First-principles data

Calculations on missing O atom with S added, near the boundary of amorphous HfO2 on amorphous In3GaZn2O8 (in the amorphous HfO2, 0.1 Å away from interface 1) with r²SCAN (remark: one site in one model; shallow levels aren't counted; the defect moves or rebonds away from this site; includes a wider rearrangement of the stack; a more oxidized form may be more stable; its depth differs with its charge) yield a stable charge with the Fermi level at the VBM of amorphous In3GaZn2O8 of 6 e.